Simulation summary

cubic gallium monophosphide, phosphorus-site fluorine (F$_\text{P}$), charge state +2, F relaxed off-center by DFT-HSE06 => F–Ga distance for the 2 nearest Ga atoms among the neighbors of F and of its initial site 2.06 Å, F–Ga stretching force constant for the 2 nearest Ga atoms among the neighbors of F and of its initial site 1.3 eV/Å², F–Ga distance (3rd to 4th nearest Ga among the neighbors of F and of its initial site) 3.29 Å, stretching constant k(F–Ga) for the 3rd–4th nearest Ga among atoms neighboring F or its starting site -0.5 eV/Å²
α-gallium mononitride, fluorine at an interstitial site (F$_\text{i}$), in the q = -1 charge state by DFT-HSE06 => 4th to 6th shortest F–Ga interatomic distance 2.56 Å, bond-stretching force constant k between F and its 4th through 6th closest Ga atoms -0.3 eV/Å²